Computed values

At the r²SCAN+rVV10 level, SiMe3(NHSiMe3) adsorbed on bare CoSi2(111), ending in a Si-Co-Si trilayer (molecular adsorption, coverage 0.91 nm⁻²) shows a shortest nonbonded distance from adsorbate H to surface Si of 2.94 Å.